Computed values

| crystal | symmetry | system | theory | remark | result |
|---|---|---|---|---|---|
| loss of OH from SnH2(OH)2 to give SnH2(OH) in the gas phase | - | - | ωB97M-V//ωB97X-D3(BJ) | not checked against measurements | BDE(0 K) 3.93 eV |
| 4H-SiC | P6_3mc, no. 186 | Ga_{C}, hexagonal C position in the 4H lattice, charge q = +2, 3 unpaired e⁻, free-carrier scattering omitted, defects at 1E20/cm3, directional avg. | r2SCAN + T-matrix and Boltzmann transport | this method missed its lab check on dopants that give free carriers; leaves out scattering by the defect's spin or reorientation | LTC at 300 K with the defect modelled solely by its mass difference ΔM 206 W/m·K |
| hydroxylated monoclinic HfO2(-111), with 2.3 terminal OH and 2.3 bridging OH per nm² | - | reaction O-Hf(NEtMe)3* → O-Hf(NEtMe)(NMeCHMe)* + HNEtMe (hydrogen transfer between ligands; following O-H* + Hf(NEtMe)4 → O-Hf(NEtMe)3* + HNEtMe; the grafted Hf is bonded to two O of the surface), 1.31 nm² cell | r2SCAN+rVV10 | - | ΔZPE of the activation barrier, relative to the path's initial state -0.13 eV; zero-point correction to ΔE_rxn, to the separated products 0.01 eV |
| the reaction CF3C(O)2CHC(CF3)O* → CF2C(O)CHC(CF3)(O)O* + F* on Cu(111) | - | - | rev-vdW-DF2 | this method missed its lab check | reaction barrier measured from the adsorbed reactant 1.04 eV |
| wurtzite AlN with Be on 4.17% of the cation sites and Sn on 4.17% of the cation sites | - | stress-free, one quasi-random Al44Be2Sn2N48 cell, single domain | DFT (LDA) | the same calculation in r2SCAN+rVV10 missed its lab check | piezoelectric modulus d33 6.0 pm/V; piezoelectric modulus d31 -2.5 pm/V; piezoelectric modulus d15 -3.2 pm/V; d33,f piezo coefficient of a clamped thin film (c-axis direction) 4.50 pm/V |
| clean (001) surface of C54-TiSi2 | - | reaction HfCl4 → HfCl3* + Cl* at a full inhibitor layer of pyridine (bound by pyridine → C5H4N* + H*; 3.8 per nm²), less one molecule per cell,, supercell area of 1.57 nm² | rev-vdW-DF2//r2SCAN+rVV10 | not checked against measurements; a higher saddle may lie on the way; the slab has a lower form | ΔE‡ relative to the separated reactants -0.33 eV; E_TS − E_IS, with the adsorbed state as initial state (IS) 0.60 eV; ΔE_TS = E_TS(with inhibitor) − E_TS(without inhibitor), best site on each surface 2.89 eV |
| β-Si3N4(0001) with OH and NH coverages of 6.0 and 6.0 nm⁻² | - | etch step (*N)2(*NH)SiF + HCl(g) → (*N)2SiClF···*NH2 (HCl adding across the Si-N back bond (to *NH)), in-plane cell area of 1.50 nm² | r2SCAN+rVV10 | the surface is metastable, as it has a lower form | newly formed Si–Cl bond distance in the product state 2.33 Å; newly formed N–H bond distance in the product state 1.03 Å |
| amorphous In-Ga-Zn oxide (In:Ga:Zn = 1:3:2) | - | 13 non-hydroxyl O atoms (those within 4 Å of the defect) at interstitial H (charge +1; as a hydroxyl; nearest metals Zn at 2.4 Å, Zn at 2.5 Å, Ga at 2.6 Å, Zn at 2.7 Å and In at 2.7 Å) | DFT-r2SCAN | not checked against measurements; a learned potential made the glass; without the cell's charged background, about 0.2 eV higher per unit of positive charge | mean O 1s binding energy shift in the initial-state approximation, relative to the same atoms without the defect 0.16 eV |
| gas-phase dissociation Sn(CH2tBu)Cl3 → SnCl3 + CH2tBu | - | - | ωB97M-V//ωB97X-D3(BJ) | not checked against measurements | BDE(0 K) 2.91 eV |
| oxygen vacancy in amorphous In–Ga–Zn–O (In:Ga:Zn = 2:1:1) | - | 171-atom model no. 7 | HISS | a learned potential made the glass; not checked against measurements | (+2/0) charge transition level below the conduction band minimum, between the most stable site of each charge state -0.09 eV |
| amorphous In-Ga-Zn oxide (In:Ga:Zn = 4:2:3) | - | O atom (bonded to 2 In and 2 Ga; 3.72 Å from the defect) at interstitial H (charge +1; as a hydroxyl; nearest metals Zn at 2.3 Å, Zn at 2.4 Å, Zn at 2.4 Å, In at 2.5 Å and Ga at 3.0 Å) | DFT-r2SCAN | such values missed their lab check; a learned potential made the glass | C_Q (e²qQ/h) of ¹⁷O 3.47 MHz; EFG asymmetry parameter η 0.34 |
| Co(CO)2(NO) adsorbed on the Si-terminated CoSi2(111) surface precovered with 16.1 Si atoms/nm² | - | A = 1.12 nm² | RPBE//rev-vdW-DF2 | the same calculation in rev-vdW-DF2 missed its lab check on clean surfaces | formation energy with Co(s), CH4(g), H2O(g), NH3(g) and H2(g) as reference species 6.83 eV |
| amorphous InGaZnO4 of low density (5.53 g/cm³) | - | O vacancy (charge +1; the missing O was bonded to 2 In, 1 Ga and 1 Zn; nearest metals Zn at 1.7 Å, Ga at 1.9 Å, In at 2.3 Å, In at 2.7 Å and Zn at 3.8 Å) | DFT-HSE06 | not checked against measurements; a learned potential made the glass | excess energy over the mean of the next higher and next lower charge states (positive means never the ground state) 1.10 eV |
| interstitial H in amorphous In-Ga-Zn oxide (In:Ga:Zn = 2:1:2) | - | 161-atom sample no. 6 | DD-PBE0 + transition-state theory with r2SCAN prefactors | a learned potential made the glass; the activation energy is too high, to judge by measurements | log10 of the defect diffusion coefficient in cm²/s for charge state +1 at 100 °C -19.7; log10 of the defect diffusion coefficient in cm²/s for charge state +1 at 200 °C -15.9; log10 of the defect diffusion coefficient in cm²/s for charge state +1 at 300 °C -13.4; log10 of the defect diffusion coefficient in cm²/s for charge state +1 at 400 °C -11.6 |
| pseudomorphic Os film on Pt(111) | - | 3 ML | r2SCAN+rVV10 | the slab's magnetism may be an artefact | surface work function 5.38 eV; shortest interfacial bond length to substrate Pt 2.73 Å; Bader charge per atom in the first layer 0.11 e; surface-layer spin moment per atom, magnitude, from Hirshfeld analysis 0.00 μB; d-band centre of the outermost atomic layer, referenced to the Fermi energy -1.62 eV |
| ZnO (P63mc) with Y on 2.78% of the Zn sites (1.2×10²¹ cm⁻³) | - | periodic array of neutral dopants, at the undoped r2SCAN lattice, no spin-orbit coupling | DFT-r2SCAN | not checked against measurements | cell volume times rms matrix element of the dopant potential between conduction states separated by 0.60 Å⁻¹ and lying 1.05 eV from the band edge 29 eV Å³ |
| ZrB2 | P6/mmm, no. 191 | Ru diffusion by exchange with a vacancy, Zr-site substitutional–vacancy pair, vacancy also on the Zr site | optB86b-vdW on r2SCAN geometries | the same calculation in r2SCAN missed its lab check; may not be converged with the cell's size; an upper bound | E_a for diffusion at constant c_v 4.44 eV |
| reaction Rh(acac)3(g) + Al(CH3)3(g) → RhAl(s) + 6 C2H4(g) + 6 CO(g) + 3 H2(g) | - | acac: acetylacetonate | ωB97M(2) with measured sublimation enthalpies and rev-vdW-DF2's formation energy of the solid | the same calculation in ωB97M-V missed its lab check | Δ_rH(298 K) 6.56 eV |
| gaseous [BH2(OtBu)]2 | - | - | PBE0-D3(BJ) | - | permanent dipole moment 0.06 D; highest occupied molecular orbital (HOMO) energy -6.90 eV; calculated H-L gap 6.75 eV; zero-point energy (ZPE) 789.9 kJ mol⁻¹; standard-state entropy at 298 K 486 J/(mol K); calculated harmonic wavenumber of the strongest IR absorption band 1175 cm⁻¹ |
| polar Pca2₁ phase of Hf0.5Zr0.5O2 with 3.12 cat.% Be and compensating vacancies on 1.56% of O sites | - | Zr16Hf15BeO63 SQS (one configuration), (001) film, in-plane strain +2% biaxial, single domain, long axis labelled 1, polarization axis labelled 3 with its sense taken from the fluorite parent | r2SCAN+rVV10 | not checked against measurements | e33 piezoelectric coefficient -1.91 C m⁻²; e31 piezoelectric coefficient -2.59 C m⁻²; e32 piezoelectric coefficient -1.78 C m⁻²; e15 piezoelectric coefficient -0.46 C m⁻²; e24 piezoelectric coefficient 0.51 C m⁻² |
| phosphosilicate glass (PSG) with P:Si = 1:8 (Si32P4O74 model) | - | one N2 molecule | rev-vdW-DF2 on r2SCAN+rVV10 geometries | not checked against measurements; the glass is a bond-switching model | dissolution energy at the most favourable site (referenced to the free gas, negative for binding, 5-cell median) -0.24 eV |
| reaction of SiF3–OSi(OH)F2 (model compound for SiO2) with HF and the H3O⁺ ion that cleaves the Si–O linkage in water | - | extra explicit H2O: 3, etchant: 1 mol/L, preassociated, mechanism: associative | ωB97M-V/SMD//B3LYP-D4 | this method missed its lab check; the change with temperature is unreliable | maximum Gibbs energy rise from the reactants or any minimum to a later transition state at 80 °C 52.1 kJ mol⁻¹; log10 of the pseudo-first-order Eyring rate constant per bond in s⁻¹ at 80 °C and 1 mol/L preassociated etchant 5.2 |
| the reaction Ti(N(CH3)2)2Cl2* + Al* → Ti(N(CH3)2)2Cl* + AlCl* on Al-terminated Al3Ti(110) | - | - | rev-vdW-DF2 | this method missed its lab check; a lower path, on which other bonds change too, may exist | reaction barrier referenced to the separately adsorbed reactants 0.97 eV |
| AlN (10-10) face with all top aluminum sites singly occupied by OH and all top nitrogen sites singly occupied by hydrogen | - | adsorbed product of the step O-H* + SiMe3(NMe2) → O-SiMe3* + HNMe2, adsorption density 1.08 nm⁻² | r2SCAN on r2SCAN+rVV10 geometries | the surface is metastable, as it has a lower form; the product may have lower forms | ΔVL on adsorption with respect to the adsorbate-free substrate -0.11 eV |
| gas-phase reaction TeMe(iBu) → TeMe + iBu | - | - | a collision-limit estimate on PBE0-D3(BJ) | not checked against measurements; spin-orbit coupling is treated only roughly | log10 of the upper-bound first-order rate constant (s⁻¹) in the high-pressure limit at 200 °C -4.2; log10 of the upper-bound first-order rate constant (s⁻¹) in the high-pressure limit at 300 °C -0.1; log10 of the upper-bound first-order rate constant (s⁻¹) in the high-pressure limit at 400 °C 2.7 |
| gas-phase reaction GeH3(NEt2) → GeH3(NHEt) + C2H4 | - | - | ωB97M-V//PBE0-D3(BJ) | not checked against measurements | reaction enthalpy at 298 K 72.9 kJ mol⁻¹; Δ_rG (298 K, 1 bar) 23 kJ mol⁻¹; Δ_rG (500 K, 1 bar) -11 kJ mol⁻¹; Δ_rG (700 K, 1 bar) -45 kJ mol⁻¹ |
| interstitial O near the interface of amorphous HfO2 on amorphous In3GaZn2O8 | - | 0.4 Å into the amorphous In3GaZn2O8 from interface 1, bonded to 1 Hf + 1 O + 2 Zn at charge 0, bonded to 2 In + 2 Zn at charge -2 | HISS | one site in one model; a metastable level in HSE06; not converged with the cell's size; the same calculation in HSE06 missed its lab check | ε(-1/-2) − E_VBM, a-In3GaZn2O8 1.48 eV |
| interstitial H in amorphous In-Ga oxide (In:Ga = 1:1) | - | 180-atom sample no. 8 | DD-PBE0 | a learned potential made the glass; not checked against measurements | conduction band minimum minus the (+1/-1) transition level from the lowest formation energy over sites in each charge state (only the hydride included for -1) -0.72 eV; (+1/-1) charge transition level below the conduction band minimum, between the most stable site of each charge state -0.61 eV |
| bare Ru(0001) | - | reaction AlH3(NMe3) → AlH2(NMe3)* + H* (AlH3(NMe3) = trihydrido(trimethylamine)aluminium) at a full inhibitor layer of aniline (bound by aniline → C6H6N* + ½ H2; 1.9 per nm²), 1.57 nm² cell, gas at 10 Pa | transition-state theory on optB88-vdW//r2SCAN+rVV10 | not checked against measurements; no path to this product was searched; with estimated vibrations | log10 of the reverse rate constant in s⁻¹ at 250 °C 12.7 |
| polar orthorhombic (Pca21) ZrO2 with Gd on 18.8% of the cation sites and compensating vacancies on 4.69% of the O sites | - | stress-free, one quasi-random Zr26Gd6O61 cell, single domain, axis 1 the long one and 3 along the polarization as counted from fluorite | r2SCAN+rVV10 | not checked against measurements; the polar phase is strongly distorted; a more distorted form of the stress-free polar phase is lower; linear only in small strains; functionals disagree widely | e33 piezoelectric coefficient -0.40 C m⁻² |
| Ir | Fm-3m, no. 225 | Cl_{i} | LAK + defect scattering theory | - | residual resistivity per atomic percent in the dilute limit 5.69 μΩ cm per at.% |
| CHCHCHCHCH* on Si-terminated NiSi2(111) | - | - | optB88-vdW//rev-vdW-DF2 | the same calculation in rev-vdW-DF2 missed its lab check | E_form using CH4 gas and H2 gas as references 5.49 eV |